DFT results

crystal  space group  system  method  density of states within about 0.2 eV of the Fermi level [states/eV per atom]
NbS (112̄0) surface  P6̄m2, #187  t_film = 6.5 Å  DFT (r2SCAN)  0.559